Simulation summary

According to r2SCAN+rVV10, an In atom (in C2H6InO; bonded to O and C, and to 2 O of the surface) of the adsorbed product of the step O-InEt2* + H2O → O-InEt(OH)* + C2H6 (earlier: InEt3 binds at O-H and loses Et as C2H6) on hydroxylated wurtzite ZnO(0001), with 5.6 bridging OH per nm² (coverage 0.92 per nm²) (remark: the slab has an unscreened polarization field; the product may have lower forms) has an In-O bond distance of 2.13 angstrom, an In-C bond distance of 2.16 angstrom, a minimum adsorbate–substrate bond length d(In–O) of 2.01 angstrom, a longest In–O(surf) bond length of 2.16 angstrom and a height along the surface normal, measured from the adsorbate-free slab's topmost heavy atom of 1.5 angstrom. According to r2SCAN+rVV10, an In atom (in C2H6InO; bonded to O and C, and to 2 O of the surface) of the adsorbed product of the step O-InMe2* + H2O2 → O-InMe(OMe)* + H2O (earlier: InMe3 binds at O-H and loses Me as CH4) on hydroxylated bixbyite In2O3(111) surface with 3.4 bridging OH groups per nm² (areal coverage of 0.56 per square nanometer) (remark: the product may have lower forms) has an In-O bond distance of 2.07 angstrom, an In-C bond distance of 2.13 angstrom, a minimum adsorbate–substrate bond length d(In–O) of 2.08 angstrom, a longest In–O(surf) bond length of 2.15 angstrom and a height along the surface normal, measured from the adsorbate-free slab's topmost heavy atom of 1.6 angstrom.